PBEsol + Landauer transport gives NiAl (CsCl structure) Σ3 (112)[1-10] STGB containing Cl substituted for Ni (2.49 solute atoms per nm²) (remark: the same calculation in r2SCAN missed its lab check on pure metals' clean boundaries; the solute changed the boundary's structure) a specific resistance added to the clean boundary's of 0.485 fΩ m², a specific resistance of 0.765 fΩ m², a mean electron reflection probability of 44.6 % and a Landauer conductance per area of 0.5823 ×10¹⁵ S/m².

r²SCAN + Landauer transport predicts that B at the Σ5 (310)[001] symmetric tilt grain boundary in fcc Ir (interstitial, 4.28 solute atoms per nm²) (remark: this method missed its lab check on pure metals' clean boundaries; may not be converged) has a specific resistance added to the clean boundary's of -0.027 fΩ m², a specific resistance of 0.762 fΩ m², a mean electron reflection probability of 60.9 % and a Landauer conductance per area of 0.7990 ×10¹⁵ S/m².

r²SCAN + Landauer transport gives an O atom in an interstitial site of the asymmetric 86° (8 -9 1 5)/(4 -3 -1 -15) GB in hcp Ru (site ranked 89 of 143 from the most stable by a learned potential, 0.97 solute atoms per nm²) (remark: this method missed its lab check on pure metals' clean boundaries; may depend on the cell's size) a specific resistance added to the clean boundary's of 0.060 fΩ m², a specific resistance of 0.874 fΩ m², a mean electron reflection probability (incident from the (8 -9 1 5) grain) of 56.1 %, a mean electron reflection probability (incident from the (4 -3 -1 -15) grain) of 61.7 % and a Landauer conductance per area of 0.6740 ×10¹⁵ S/m².

r²SCAN + Landauer transport predicts that ruthenium impurity at the Σ5 (210)[001] symmetric tilt boundary in fcc copper (substituting for Cu, 7.0 solute atoms per nm²) (remark: this method missed its lab check on pure metals' clean boundaries; what a magnetic solute adds depends strongly on the functional; the functionals differ on the solute's moment; may not be converged) has a specific resistance added to the clean boundary's of 0.489 fΩ m², a specific resistance of 0.631 fΩ m², a mean electron reflection probability of 42.2 % and a Landauer conductance per area of 0.6692 ×10¹⁵ S/m².

LAK + Landauer transport gives substitutional Cl on Sc sites at the Σ5 (310)[001] STGB in L1₂ Al3Sc (1.89 solute atoms per nm²) (remark: the same calculation in r2SCAN missed its lab check on pure metals' clean boundaries; may not be converged) a specific resistance added to the clean boundary's of 0.49 fΩ m², a specific resistance of 2.29 fΩ m², a mean electron reflection probability of 57.0 % and a Landauer conductance per area of 0.2483 ×10¹⁵ S/m².

r²SCAN + Landauer transport gives N at the Σ3 (110) twist grain boundary in bcc Mo (interstitial, 1.19 solute atoms per nm²) (remark: this method missed its lab check on pure metals' clean boundaries; may not be converged) a specific resistance added to the clean boundary's of 0.065 fΩ m², a specific resistance of 0.825 fΩ m², a mean electron reflection probability of 48.8 % and a Landauer conductance per area of 0.5919 ×10¹⁵ S/m².

LAK + Landauer transport predicts that the Σ7(321)[-111] symmetric tilt GB of CsCl-type RuAl with Si replacing Al (3.0 solute atoms per nm²) (remark: the same calculation in r2SCAN missed its lab check on pure metals' clean boundaries; may not be converged) has a specific resistance added to the clean boundary's of -0.070 fΩ m², a specific resistance of 1.11 fΩ m², a mean electron reflection probability of 60.2 % and a Landauer conductance per area of 0.5434 ×10¹⁵ S/m².

r²SCAN + Landauer transport gives Mn substituting for Cu at the (112)[1-10] symmetric tilt grain boundary in θ-CuAl2 (1.21 solute atoms per nm²) (remark: this method missed its lab check on pure metals' clean boundaries; may include another fault beside the boundary; a lower structure may exist; the functionals differ widely on the added resistance; what a magnetic solute adds depends strongly on the functional; the functionals differ on the solute's moment; may not be converged) a specific resistance added to the clean boundary's of 0.143 fΩ m², a specific resistance of 0.730 fΩ m², a mean electron reflection probability of 42.1 % and a Landauer conductance per area of 0.5762 ×10¹⁵ S/m².

r²SCAN + Landauer transport gives the MnP-type NiSi (110) twin boundary with S in place of Si (2.94 solute atoms per nm²) (remark: this method missed its lab check on pure metals' clean boundaries; may not be converged) a specific resistance added to the clean boundary's of 0.46 fΩ m², a specific resistance of 1.63 fΩ m², a mean electron reflection probability of 49.6 % and a Landauer conductance per area of 0.3046 ×10¹⁵ S/m².

r²SCAN + Landauer transport gives C-for-Si substitution at the (113) twin boundary of C54-TiSi2 (1.4 solute atoms per nm², with a the shortest axis and c the longest) (remark: this method missed its lab check on pure metals' clean boundaries; may not be converged) a specific resistance added to the clean boundary's of -0.030 fΩ m², a specific resistance of 1.64 fΩ m², a mean electron reflection probability of 49.7 % and a Landauer conductance per area of 0.3024 ×10¹⁵ S/m².

r²SCAN + Landauer transport predicts that the fluorine-containing Σ = 3 (112)[1-10] symmetrical tilt boundary in face-centred cubic Rh (substituting for Rh, 2.83 solute atoms per nm²) (remark: this method missed its lab check on pure metals' clean boundaries; may not be converged) has a specific resistance added to the clean boundary's of 0.118 fΩ m², a specific resistance of 0.486 fΩ m², a mean electron reflection probability of 52.9 % and a Landauer conductance per area of 1.089 ×10¹⁵ S/m².